Calculated properties

At the LAK ΔSCF on r²SCAN geometries level, an In atom (neighbours O at 2.09, 2.14, 2.19, 2.22, 2.36 and 2.52 Å; nearest metal Ga at 3.25 Å) in a-InGaZnO₄ (cooling rate 3 K/ps) (no defects, quench #4) (remark: not checked against measurements; a learned potential made the glass) shows an In 3d core-level binding energy shift relative to the In average in the defect-free film of 0.14 eV.